At the r²SCAN+rVV10 level, ZnBeSe$_2$ (space group I$\bar{4}$2d) shows a shear modulus of elasticity of 41 GPa and a modulus of elasticity in tension of 105 GPa.
At the r²SCAN level, Mn$_3$Pt$_7$Au$_2$ (space group C222$_1$) shows a shear modulus of elasticity of 70 GPa and a modulus of elasticity in tension of 188 GPa.
According to r²SCAN+rVV10, CuMg$_3$AlTe$_5$ (space group P2$_1$) has a shear modulus of elasticity of 16 GPa and a modulus of elasticity in tension of 43 GPa.
At the r²SCAN level, Pr$_{12}$AlGe$_8$Si$_3$ (space group Amm2) shows a shear modulus of elasticity of 47 GPa and a modulus of elasticity in tension of 116 GPa.
At the r²SCAN level, Yb$_2$TaN$_3$ (space group C2/c) shows a shear modulus of elasticity of 52 GPa and a modulus of elasticity in tension of 134 GPa.
At the r²SCAN+U+rVV10 level, TlFe(CO$_3$)(SeO$_3$) (space group P1) shows a shear modulus of elasticity of 27 GPa and a modulus of elasticity in tension of 70 GPa.
According to r²SCAN+rVV10, WSb$_{11}$As$_{12}$Te$_{36}$ (space group Pm) has a shear modulus of elasticity of 17 GPa and a modulus of elasticity in tension of 42 GPa.
According to r²SCAN+rVV10, LiY$_2$AgTe$_4$ (space group P$\bar{4}$) has a shear modulus of elasticity of 22 GPa and a modulus of elasticity in tension of 57 GPa.
At the r²SCAN level, GaVO4 (space group C2/m) shows a shear modulus of elasticity of 49 GPa and a modulus of elasticity in tension of 133 GPa.
At the r²SCAN level, LiBeGa$_4$As$_5$ (space group I$\bar{4}$) shows a shear modulus of elasticity of 51 GPa and a modulus of elasticity in tension of 123 GPa.
At the r²SCAN+rVV10 level, Cd2Si2SbAs3 (space group P2221) shows a shear modulus of elasticity of 32 GPa and a modulus of elasticity in tension of 82 GPa.
According to r²SCAN, CoBe (space group Pm-3m) has a shear modulus of elasticity of 120 GPa and a modulus of elasticity in tension of 302 GPa.
At the r²SCAN level, Cu$_5$Sn$_4$ (space group Imm2) shows a shear modulus of elasticity of 39 GPa and a modulus of elasticity in tension of 103 GPa.
According to r²SCAN, Pd13Te3 (space group Fd-3m) has a shear modulus of elasticity of 25 GPa and a modulus of elasticity in tension of 72 GPa.
In experiments on ZrC (Fm-3m), the shear modulus is 166 GPa (polycrystal, 298 K) and the Young's modulus is 400 GPa (298 K). At the r²SCAN level, rocksalt ZrC (space group Fm$\bar{3}$m) shows a shear modulus of elasticity of 172 GPa and a modulus of elasticity in tension of 413 GPa.
At the r²SCAN level, MnAuBi$_4$ (space group P2$_1$/c) shows a shear modulus of elasticity of 19 GPa and a modulus of elasticity in tension of 51 GPa.